Simulation summary

Formula  Case  Method  Remark  Result
otherwise clean Si(001)-2×1, with its top layer of Ge  reaction H* + H* → H2(g) (recombinative desorption) at neighbouring atoms of two dimers in one row (Ge-H and Ge-H), 2.36 nm² cell  transition-state theory on RPBE//r²SCAN+rVV10  r2SCAN+rVV10 missed its lab check on barriers; a state with two lone dangling bonds may have a lower, spin-polarized form  log10 of the rate constant in s⁻¹ from the start of the path at 400 °C 4.0; log10 of the rate constant in s⁻¹ from the start of the path at 600 °C 6.2; log10 of the rate constant in s⁻¹ from the start of the path at 800 °C 7.5; log10 of the rate constant in s⁻¹ from the start of the path at 1000 °C 8.4
otherwise H-terminated Si(001)-(2×1)  reaction P(SiH3)3(g) → P(SiH3)2* + SiH3* (dissociative adsorption) at the two atoms of one dimer (bare Si and bare Si), 2.36 nm² cell  transition-state theory on HSE06-D3(BJ)//r²SCAN+rVV10  r2SCAN+rVV10 missed its lab check on barriers  log10 of the surface reaction rate constant in s⁻¹, starting from the adsorbed state, at 400 °C 10.5; log10 of the surface reaction rate constant in s⁻¹, starting from the adsorbed state, at 600 °C 11.0; log10 of the surface reaction rate constant in s⁻¹, starting from the adsorbed state, at 800 °C 11.4; log10 of the surface reaction rate constant in s⁻¹, starting from the adsorbed state, at 1000 °C 11.6
α-cristobalite SiO2(101) with 4.9 single silanols per nm²  reaction O-HfCl3* + MeOH → O-HfCl2(OMe)* + HCl (co-reactant's ligand exchange; following O-H* + HfCl4 → O-HfCl3* + HCl; the grafted Hf is bonded to one O and one OH of the surface), 1.63 nm² cell  transition-state theory on RPBE//r²SCAN+rVV10  r2SCAN+rVV10 missed its lab check on barriers; the products lie above the transition state  log10 of the surface reaction rate constant in s⁻¹, starting from the adsorbed state, at 400 °C 6.8
otherwise clean Si(001)-2×1 with one P atom in the nearest like top site not bonded to the site  reaction BH2* → BH* + H* (decomposition of an adsorbed fragment; the group's H moves to a surface Si atom that is three or more bonds from its site, and its B atom bonds to a surface Si atom that is two bonds from its site) at the two atoms of one dimer (Si-BH2 and Si-H), 2.36 nm² cell  transition-state theory on r²SCAN+rVV10  this method missed its lab check on barriers; a bare dimer is flat rather than buckled in some state; its electronic state is in doubt; the surface rearranged as it relaxed  log10 k (k in s⁻¹) at 400 °C 1.1; log10 k (k in s⁻¹) at 600 °C 3.9; log10 k (k in s⁻¹) at 800 °C 5.7; log10 k (k in s⁻¹) at 1000 °C 6.9
otherwise H-covered (11-20) surface of 4H-SiC  reaction BH2* → BH* + H* (decomposition of an adsorbed fragment; the group's H moves to a surface C atom that is bonded to its site) at two bonded surface atoms (Si-BH2 and bare C), 1.07 nm² cell  transition-state theory on HSE06-D3(BJ)//r²SCAN+rVV10  r2SCAN+rVV10 missed its lab check on barriers; other bonds change too; the surface rearranged as it relaxed  log10 of the rate constant in s⁻¹ from the start of the path at 1100 °C 6.3; log10 of the rate constant in s⁻¹ from the start of the path at 1350 °C 7.4; log10 of the rate constant in s⁻¹ from the start of the path at 1600 °C 8.2
clean GaN(000-1) with a 2×2 Ga-adatom reconstruction  reaction AlCl3(g) → AlCl2* + Cl* (dissociative adsorption; AlCl2 goes to the N rest atom and Cl to the Ga adatom) at an adatom and the nearest rest atom (bare Ga and bare N), 1.05 nm² cell  transition-state theory on rev-vdW-DF2//r²SCAN+rVV10  r2SCAN+rVV10 missed its lab check on barriers  log10 of the surface reaction rate constant in s⁻¹, starting from the adsorbed state, at 700 °C 10.2; log10 of the surface reaction rate constant in s⁻¹, starting from the adsorbed state, at 900 °C 10.8; log10 of the surface reaction rate constant in s⁻¹, starting from the adsorbed state, at 1100 °C 11.1
hydroxylated α-Al2O3(0001), with 15.3 bridging OH per nm²  reaction O-H* + GaMe3 → O-GaMe2* + CH4 (first ligand exchange), 1.37 nm² cell  transition-state theory on rev-vdW-DF2//r²SCAN+rVV10  r2SCAN+rVV10 missed its lab check on barriers  log10 of the surface reaction rate constant in s⁻¹, starting from the adsorbed state, at 100 °C 0.0; log10 of the surface reaction rate constant in s⁻¹, starting from the adsorbed state, at 200 °C 2.7; log10 of the surface reaction rate constant in s⁻¹, starting from the adsorbed state, at 300 °C 4.5; log10 of the surface reaction rate constant in s⁻¹, starting from the adsorbed state, at 400 °C 5.7
β-Si3N4(0001) at surface densities of 6.0 F nm⁻² and 6.0 NH nm⁻²  etch step (*N)2(*NH)SiF + HF(g) + H2O(g) → (*N)2SiF2···*NH2 + H2O(g) (HF adding across the Si-N back bond (to *NH), with H2O as the proton's relay), 1.50 nm² cell  transition-state theory on rev-vdW-DF2//r²SCAN+rVV10  r2SCAN+rVV10 missed its lab check on barriers  log10 k (k in s⁻¹, reaction from the adsorbed state, 25 °C) -11.6; log10 k (k in s⁻¹, reaction from the adsorbed state, 250 °C) -2.5; log10 k (k in s⁻¹, reaction from the adsorbed state, 600 °C) 2.3